{"formula": "gaseous Ru(CO)5", "case": "name: pentacarbonylruthenium", "xc": "ωB97M-V//ωB97X-D3(BJ)", "Ru 4d character of the orbital vacated on vertical ionization [%]": 50, "C 2p character of the orbital vacated on vertical ionization [%]": 21, "O 2p character of the orbital vacated on vertical ionization [%]": 16, "C 2s character of the orbital vacated on vertical ionization [%]": 9, "√⟨r²⟩ of the orbital emptied upon vertical ionization [Å]": 1.8}
{"formula": "gaseous Ru(OH)", "case": "name: hydroxoruthenium", "xc": "ωB97M-V//ωB97X-D3(BJ)", "Ru 4d character of the orbital vacated on vertical ionization [%]": 90, "√⟨r²⟩ of the orbital emptied upon vertical ionization [Å]": 1.2}
{"formula": "gaseous RuCl2Br", "case": "name: bromodichlororuthenium", "xc": "ωB97M-V//ωB97X-D3(BJ)", "Ru 4d character of the orbital vacated on vertical ionization [%]": 82, "Ru 5s character of the orbital vacated on vertical ionization [%]": 9, "Br 4p character of the orbital vacated on vertical ionization [%]": 5, "√⟨r²⟩ of the orbital emptied upon vertical ionization [Å]": 1.2}
{"formula": "gaseous Ru(C4H6)", "case": "name: (butadiene)ruthenium", "xc": "ωB97M-V//ωB97X-D3(BJ)", "Ru 4d character of the orbital vacated on vertical ionization [%]": 93, "√⟨r²⟩ of the orbital emptied upon vertical ionization [Å]": 1.2}
{"formula": "gaseous RuCpH(CO)2", "case": "name: dicarbonyl(cyclopentadienyl)hydridoruthenium", "xc": "ωB97M-V//ωB97X-D3(BJ)", "Ru 4d character of the orbital vacated on vertical ionization [%]": 50, "C 2p character of the orbital vacated on vertical ionization [%]": 33, "O 2p character of the orbital vacated on vertical ionization [%]": 11, "√⟨r²⟩ of the orbital emptied upon vertical ionization [Å]": 1.8}
{"formula": "gaseous Ru(CO)2", "case": "name: dicarbonylruthenium", "xc": "ωB97M-V//ωB97X-D3(BJ)", "Ru 4d character of the orbital vacated on vertical ionization [%]": 81, "Ru 5s character of the orbital vacated on vertical ionization [%]": 14, "√⟨r²⟩ of the orbital emptied upon vertical ionization [Å]": 1.3}
{"formula": "gaseous RuH2(CO)4", "case": "name: tetracarbonyldihydridoruthenium", "xc": "ωB97M-V//ωB97X-D3(BJ)", "Ru 4d character of the orbital vacated on vertical ionization [%]": 77, "O 2p character of the orbital vacated on vertical ionization [%]": 11, "C 2p character of the orbital vacated on vertical ionization [%]": 7, "√⟨r²⟩ of the orbital emptied upon vertical ionization [Å]": 1.5}
{"formula": "gaseous RuCl(CO)3", "case": "name: tricarbonylchlororuthenium", "xc": "ωB97M-V//ωB97X-D3(BJ)", "Ru 4d character of the orbital vacated on vertical ionization [%]": 55, "Cl 3p character of the orbital vacated on vertical ionization [%]": 29, "O 2p character of the orbital vacated on vertical ionization [%]": 8, "C 2p character of the orbital vacated on vertical ionization [%]": 6, "√⟨r²⟩ of the orbital emptied upon vertical ionization [Å]": 1.8}